First-principles data

| Crystal | System | Functional | Remark | +2/+1 trap level above the valence band edge of amorphous InGaZnO₄ [eV] |
|---|---|---|---|---|
| Ga vacancy decorated with 3 H near the a-SiO₂/a-InGaZnO₄ heterointerface | d_int = 2.6 Å (in a-InGaZnO₄, from interface #1) | hybrid DFT (HSE06) | one site in one model; a metastable level; the glass itself may hold the carrier; includes a wider rearrangement of the stack; this method missed its lab check | 2.34 |